| compound | symmetry | case | method | remark | result |
|---|---|---|---|---|---|
| Be3N2 | Ia-3 | (111) surface, ending in 3 Be over 3 Be and 6 Be, from the bulk band edges | HSE | - | electron affinity 0.60 eV |
| La3Se4(110) surface | I-43d | a half-occupied layer of La termination above Se | r2SCAN+rVV10 | - | mean surface energy 0.92 J/m²; mean tensile surface stress averaged over directions 0.1 N/m |
| Sb4Se3S3 | P21/m | Se vacancy, site 2e at 0.82 0.25 0.71 | r2SCAN+rVV10 with HSE06 band edges | further charges may be stable | transition level above valence band (+2/0) 1.02 eV; transition level below conduction band (+2/0) 0.51 eV |
| lapieite (CuNiSbS3) | - | S-site N, 4a position with (x, y, z) = (0.21, 0.13, 0.91) | DD-RSH-CAM | - | transition level above valence band (0/-1) 0.02 eV; transition level below conduction band (0/-1) 1.75 eV |
| Mg2HgCdS4 | I-42m | S vacancy | r2SCAN with HSE06 band edges | further charges may be stable | transition level above valence band (+2/0) 1.23 eV; transition level below conduction band (+2/0) 1.36 eV |
| ZnSnAsP | I212121 | Sn-site Al | r2SCAN with HSE06 band edges | - | transition level above valence band (0/-1) 0.02 eV; transition level below conduction band (0/-1) 1.12 eV |
| InSe3 | P1 | - | r2SCAN+rVV10 with HSE06 band edges | - | n type limit below conduction band 0.46 eV |
| 4H-SiC | - | F–P defect pair (F(i)–P(Si)) | HSE | - | metastable transition level above valence band (+2/+1) 1.41 eV; metastable transition level below conduction band (+2/+1) 1.73 eV |
| Cs2GeCl6 | Fm-3m | Ge-site Sb | HSE | - | transition level above valence band (+1/0) 2.01 eV; transition level below conduction band (+1/0) 1.46 eV; transition level above valence band (0/-1) 2.71 eV; transition level below conduction band (0/-1) 0.76 eV |
| Ba2YTaO6 | I4/m | N on O's site, site 4e at 0 0 0.26 | DD-RSH-CAM | further charges may be stable | transition level above valence band (0/-1) 2.88 eV; transition level below conduction band (0/-1) 3.44 eV |
| alpha-quartz SiO2 | - | Sn–F defect pair (Sn(Si)–F(O)) | HSE | - | transition level above valence band (+1/0) 3.80 eV; transition level below conduction band (+1/0) 3.98 eV |
| 2H-WSe2 | P63/mmc | N on Se's site next to a vacancy of W | HSE | - | transition level above valence band (-1/-2) 0.83 eV; transition level below conduction band (-1/-2) 0.61 eV; transition level above valence band (-2/-3) 1.24 eV; transition level below conduction band (-2/-3) 0.21 eV |
| Mn0.367Al0.633As | F-43m | random mixed crystal | r²SCAN | - | mean nearest neighbour distances (Al–As) 2.46 Å; mean nearest neighbour distances (Mn–As) 2.48 Å |
| Sc3Ni20B6 | Fm-3m | neutral Sc vacancy, site 4a at 0 0 0, Sc-rich | r²SCAN | - | unrelaxed formation energy 3.46 eV; change of net moment 0.0 μB |
| MgCdZn2O4 | I-42m | (110) surface, ending in MgCdO2 over O, from the bulk band edges | HSE | - | electron affinity 3.63 eV |
| Hf0.5Np0.5N | Fm-3m | random alloy | r²SCAN | - | energy of formation -1.72 eV/atom |
| Al2O3 | - | migration of the N interstitial, corundum, triply negative | CCSD(T) embedded in RPA+ | this method missed its lab check | migration barrier (in all three dimensions) 2.53 eV |
| BaPt(10-11) surface | P63/mmc | a half-occupied layer of Pt termination above Ba | r²SCAN | - | tensile surface stress averaged over directions 0.1 N/m |
| HfS3 | P21/m | S-site P, 2e site (0.03, 0.25, 0.83) | HSE | - | transition level above valence band (0/-1) 1.27 eV; transition level below conduction band (0/-1) 0.70 eV |
| MoSeS | P-3m1 | - | r2SCAN+rVV10 | - | volume 19.5 Å³/atom |
| BaTb2S4 | Pnma | antisite Ba on the Tb sublattice, 4c site (0.07, 0.25, 0.39), most favorable growth conditions for this defect | r2SCAN+rVV10 with HSE06 band edges | further charges may be stable | formation energy with Fermi level at valence band top (charge +1) 2.09 eV; formation energy with Fermi level at valence band top (charge 0) 1.55 eV; formation energy with Fermi level at valence band top (charge -1) 2.09 eV |
| Cu2ZnSiTe2S2(001) surface | C2 | a half-occupied layer of Zn termination above Te, from the bulk band edges | HSE | - | ionization energy 5.52 eV |
| hexagonal La2O3 | P-3m1 | Zr–Si defect pair (Zr(La)–Si(La)) | PBE0 | the host may rearrange around Si_La–Zr_La(0); the host may rearrange around Si_La–Zr_La(-2) | transition level above valence band (0/-2) 5.16 eV |
| InAlAs2 | R3m | neutral Al vacancy, Al-rich conditions | r2SCAN+rVV10 | - | unrelaxed formation energy 4.54 eV |